First-principles data

BiCuO3, (001)-oriented film, thickness: approx. 13 Å, indexing: ordered cell, substitution: Sb for outermost Bi by HSE06 -> theoretical band gap 1.66 eV
SnPd8Sb2 (space group C2/m), (100) surface, 13.8 Å thick by r2SCAN -> surface energy 0.97 J/m2
GeSi5 (space group R32) by r2SCAN -> formation energy 0.02 eV/atom
AuRbCsCl (space group R3m), (11-20) surface, 12.0 Å thick by r2SCAN -> theoretical band gap 3.10 eV
Al3GaAs4 (space group P3m1), neutral antisite Ga on the As sublattice (site 4 of 4), 32-atom host supercell by PBEsol (remark: doubtful) -> net spin moment of the cell 0.083 μB
Zn4PtY5 (space group P4/mmm), (101) surface, 13.8 Å thick by HSE06 -> work function 3.40 eV
WTlOBr4 (space group C2/m), neutral O vacancy, 28-atom cell, from the pure elements by HSE06 (remark: doubtful: it includes the strain energy of another functional's geometry) -> formation energy 5.20 eV
MgSe (space group R3m), P-on-Se substitution (site 3 of 3), 1 out of 12 by r2SCAN+D3(BJ) -> net spin moment of the cell 1 μB, largest spin moment on one atom 0.311 μB
anti-CdI2-type Ta2C, Ni-on-Ta substitution, 1 out of 18 by optPBE-vdW -> substitution energy 2.48 eV
ScZr8 (space group P6/mmm), (10-10) surface, 22.3 Å film by HSE12 -> work function 4.36 eV
TlHgKTe (space group F-43m), (110) surface, 11.3 Å thick by HSE06 (remark: doubtful: the cells may differ in a second way, such as a distortion that only some of them made, so their differences needn't come from the stated change) -> theoretical band gap 1.67 eV
Rh4IrNb5 (space group P4/mmm), (101) surface, 8.4 Å thick by EV93 (remark: doubtful) -> density of states within about 0.2 eV of the Fermi level 0.956 states/eV per atom
Ni7Pd (space group R-3m) by EAM (force field) -> elastic constant C44 61.01 GPa, Poisson's ratio (Hill average) 0.315
PdLi2Br6 (space group P-31m), 2D sheet, 2L by r2SCAN -> ionization potential 7.41 eV
Zn2RuSc2 (space group I4/mmm), (101) surface, 12.6 Å thick by r2SCAN+SOC (remark: doubtful: it includes the strain energy of another functional's geometry) -> surface energy 1.88 J/m2
ScPtSn (space group P63mc) by MGGAC -> density of states within about 0.2 eV of the Fermi level 0.662 states/eV per atom